Computed values

| Formula | Space group | Method | Remark | Calculated band gap [eV] | experimental value |
|---|---|---|---|---|---|
| rock-salt SrO | - | an optimally tuned hybrid with spin-orbit coupling | - | 5.7 | band gap 5.8 eV |
| Mg₂₃PbN₁₆ | P1 | r²SCANh | - | 1.4 | - |
| Pt₉Mg₁₆ | F4̄3m | r2SCAN meta-GGA | - | 0.0 | - |
| ScMgCu₂Ba₄O₅Te₂F | P4/nmm | HSE06+D3 | - | 2.1 | - |
| In₂MgTe₄ | Pmn2₁ | HSE06 hybrid DFT | - | 1.6 | - |
| Cd₃Mg₄Se₂S₅ | I4̄m2 | HSE06 hybrid DFT | - | 2.4 | - |
| CuSr₄SbTe₃ | P6₃/mmc | an optimally tuned hybrid with spin-orbit coupling | - | 1.3 | - |
| PdCs₈I₆ | I4/mmm | HSE06 hybrid DFT | - | 1.4 | - |
| Ga₂S₃ | R3̄m | HSE06 hybrid DFT | - | 1.0 | Ga2S3 (Cc): band gap 2.8 eV |
| HfSe₂S | P2₁/m | HSE06 hybrid DFT | - | 1.2 | - |
| NaBC | P6₃/mmc | GW (G0W0@r²SCAN) | - | 2.0 | - |
| ordered K₁.₇₅Li₀.₂₅Pb₂O₃ | R3 | G0W0 with spin-orbit coupling | - | 2.5 | - |
| RuAlSi₁₄N₃₂ | P1 | r2SCAN meta-GGA | - | 0.2 | - |
| SnPbK₂Br₂Cl₄ | P2₁/m | G0W0 with spin-orbit coupling | - | 4.4 | - |
| AlRu₁₁CrGe₁₁ | P3 | r2SCAN meta-GGA | - | 0.0 | - |
| AlPmO₃ | P6₃/mmc | HSE06 hybrid DFT | 4f levels left out | 5.0 | - |
| CaZnC₂O₆ | P4̄2₁m | PBE0 | - | 6.5 | - |
| TiAs₂O₇ | C2/c | DD-r²SCANH with spin-orbit coupling | - | 5.7 | - |
| Pd₈Ti | I4/mmm | r2SCAN meta-GGA | - | 0.0 | - |
| HfPtSr₂O₆ | P2₁/c | r2SCAN meta-GGA | - | 2.2 | - |
| CsSi | P42/nmc | HSE06 hybrid DFT | - | 2.2 | - |
| Ti5ReO12 | P-1 | r²SCAN+U | - | 0.9 | - |
| KLiO | P4/nmm | HSE06 hybrid DFT | - | 4.8 | - |
| Mg₃TeSe₂ | P3̄m1 | DD-r²SCANH with spin-orbit coupling | - | 1.5 | - |
| NaKCsPO₄ | P2₁3 | HSE06 hybrid DFT | - | 5.8 | - |
| SrCN₂ | Pnnm | r2SCAN meta-GGA | - | 4.4 | - |
| Ba₄MgC₄N₈F₂ | P2₁/c | HSE06 hybrid DFT | - | 5.0 | - |
| Al₂BaAs₂ | P2₁/c | r2SCAN meta-GGA | - | 1.2 | - |
| Mg6VMn3Fe5H30 | P1 | HSE06 hybrid DFT | - | 2.5 | - |
| Ca2MgTeSe2 | Immm | HSE06 hybrid DFT | - | 2.6 | - |
| U₈HgSr₇Ba₁₆O₄₈ | I4/mmm | HSE06 hybrid DFT | - | 3.6 | - |
| ZnPt₂Fe | I4/mmm | HSE06 hybrid DFT | - | 0.0 | - |